DFT (r2SCAN) gives ordered V₅In₀.₅Ga₀.₅ [#12] (+1% isotropic strain within the (100) plane) a D(E) averaged from about 0.4 eV below to about 0.4 eV above EF of 0.938 states/eV per atom, a strain-induced change in total energy of 2.717 meV atom⁻¹ and an average in-plane normal stress (+ tensile, − compressive) of 2.910 GPa.
vdW-DF-C09 gives Sc₉Hf₂Zr [#71] a D(E) averaged from about 0.4 eV below to about 0.4 eV above EF of 1.570 states/eV per atom.